Calculated properties

When Li₂LaScTe₄ [P2/m] (on the lattice of Li2LaYTe4) is calculated with DFT-PBEsol (remark: doubtful), the static dielectric constant κ is 31.3. We ran DFT-r2SCAN on ScPdCu [Cmcm] and found that its atomic volume is 16.3 Å^3/atom. We ran r2SCAN+SOC on K₃InBr₄ [I4/mmm] (+1.2% biaxial strain in the (001) plane) and found that its atomic volume is 36.9 Å^3/atom. When Cd₂HgBe₂Se₅ [R3m] is calculated with DFT-PBEsol, the bulk elastic modulus is 56 GPa. We ran DFT-PBEsol on BaMgO₂ [P4/nmm] and found that its E_f is -2.65 eV/atom. We ran DFT-r2SCAN on Ta₂ZrWC₂ [P3m1] and found that its mean density of states in a window of roughly ±0.2 eV centred on E_F is 0.194 states/eV per atom, its direction-averaged Drude plasma frequency is 1.770 eV, its in-plane Drude plasma frequency is 1.947 eV, its intraband plasma frequency ω_p (E ∥ c) is 1.348 eV, its ρ × λ (directional average) is 55.84 10⁻¹⁶ Ω m² and its product of resistivity and electron mean free path in the ab plane is 47.04 10⁻¹⁶ Ω m². We ran SevenNet-l3i5+D3(BJ) (machine-learned potential) on BaSr₃Ca₂O₆ [C2/m] and found that its E_f is -2.85 eV/atom. We ran DFT-PBEsol on ZrCu₂Ga [Fm3̄m] and found that its bulk elastic modulus is 144 GPa. We ran DFT-r2SCAN on VWN [P31m] and found that its mean density of states in a window of roughly ±0.2 eV centred on E_F is 0.685 states/eV per atom. When Mg2La4TlGaN2 [I4/mmm] is calculated with DFT-r2SCAN, the atomic volume is 23.4 Å^3/atom. When RbPtH2 [Cmcm] is calculated with DFT-r2SCAN, the E_f is -0.35 eV/atom. When Rb2Li2ThO4 [C2/m] (+2.25% biaxial strain in the (010) plane, other dimensions held) is calculated with HSE06+BSE, the 589 nm refractive index with excitonic contributions included is 1.911.